First-principles data

Q: What does r²SCAN+rVV10//rev-vdW-DF2 give for Rh(EtCp)(chd) adsorbed on Rh(211) precovered with 7.3 CO per nm² (1.78 nm² cell, chd: 1,3-cyclohexadiene) (remark: the same calculation in rev-vdW-DF2 missed its lab check on clean surfaces; an adsorbate's ring lies on the surface, and has nearly left its metal; the slab's lower magnetic state isn't used; it binds differently on the clean surface)?
A: The change in adsorption energy from the clean surface (positive if weaker) is 1.01 eV.

Task: estimate the ωB97M-V/SMD//B3LYP-D4 result for Si-Si bond cleavage in SiH(NH$_{2}$)$_{2}$-SiH$_{3}$ by HF in aqueous solution (Si-rich SiN_x cluster model) (microsolvated by 3 extra waters, 1 mol/L etchant, associative route) (remark: this method missed its lab check; probably overstates the barrier, as another protonated group would leave first).
Answer: gas-phase electronic part of the Gibbs energy barrier at 25 °C 14.1 kJ/mol, continuum solvation part of the Gibbs energy barrier at 25 °C 39.4 kJ/mol, zero-point part of the Gibbs energy barrier at 25 °C 1.1 kJ/mol, thermal enthalpy part of the Gibbs energy barrier at 25 °C -4.9 kJ/mol and entropic (-TΔS) part of the Gibbs energy barrier at 25 °C 10.9 kJ/mol

Q: What does RPBE on rescaled r²SCAN geometries give for the bound Br–vacancy pair, with the vacancy on the Ti site, in Si$_{2}$Ti [Cmcm] (Ti vacancy creation plus Br insertion beside 8 Si, chemical potentials set by Br$_{2}$ gas and pure titanium) (remark: not checked against measurements)?
A: The solution energy (without zero-point energy) is 6.83 eV and the solution energy (with zero-point energy from r2SCAN) is 6.85 eV.

Task: estimate the HSE06 on r²SCAN geometries result for an In atom (bonded to 5 O; 2.79 Å from the defect) at an O vacancy (charge +2; the missing O was bonded to 3 In; nearest metals In at 2.3 Å, In at 2.7 Å, In at 2.8 Å, Zn at 2.9 Å and Zn at 3.0 Å) in indium zinc oxide (amorphous, 2 In per 1 Zn) (remark: such values missed their lab check, which had only other elements; a learned potential made the glass; includes a lasting rearrangement of the glass).
Answer: quadrupole coupling C_Q of ¹¹⁵In 232 MHz

Q: What does HSE06 + transition-state theory with r²SCAN prefactors give for interstitial F in amorphous In-Zn oxide (In:Zn = 1:2) (mean over sites) (remark: a learned potential made the glass; not checked against measurements; a lower hop is often missed; one hop doesn't show how mobile it is)?
A: The log10 of the lowest-barrier hop's rate per second (charge -1, F moves to another place, at 100 °C) is -0.3, the log10 of the lowest-barrier hop's rate per second (charge -1, F moves to another place, at 250 °C) is 3.5 and the log10 of the lowest-barrier hop's rate per second (charge -1, F moves to another place, at 400 °C) is 5.6.

Task: estimate the HSE06 result for the complex formed by Zn-site Ag and Zn-site Si in wurtzite OZn (charge +2, spin 1/2, about C1 symmetry, nucleus: Zn with 4 O at 1.94 to 2.13 Å, 3.39 Å from the atom with the most spin).
Answer: quadrupole coupling eQVzz/h of ⁶⁷Zn 21.6 MHz, field-gradient asymmetry η 0.07, net spin on the atom (in its Voronoi cell) 0.004 electrons, net s spin on the atom (in its PAW sphere) -0.002 electrons and net d spin on the atom (in its PAW sphere) 0.007 electrons

Q: What does r²SCAN ΔSCF give for an In atom (neighbours O at 2.13, 2.13, 2.18, 2.21 and 2.23 Å; H at 1.86 Å; nearest metal Ga at 3.13 Å; 1.86 Å from the defect) at an O vacancy with one H 4.1 Å away (charge -1; as H on metal; the missing O was bonded to 3 In and 1 Ga; the metals nearest to the vacant site are In at 1.6 Å, In at 1.7 Å, In at 2.5 Å, In at 3.3 Å and In at 3.4 Å) in amorphous In-Ga-Zn-O (In:Ga:Zn = 4:1:1) (remark: not checked against measurements; a learned potential made the glass; it may ionize in a larger cell; metals trap two of the electrons, and in HSE06 such forms are almost never as stable as charge +1; without the cell's charged background, about 0.2 eV higher per unit of positive charge)?
A: The core-level In 3d binding-energy shift (relative to its element's mean in the defect-free film) is -0.24 eV.

Task: estimate the ωB97M-V//r²SCAN+rVV10 result for the reaction Al(NH3)* + 3 F* → Al vacancy + AlF3(NH3)(g) at a top Al atom (originally bonded to 5 F) on amorphous AlF$_{3}$ (a-AlF$_{3}$) (cell area 1.39 nm²) (remark: not checked against measurements; a state may be metastable; one site of one small amorphous model).
Answer: desorption energy of the etch product 3.69 eV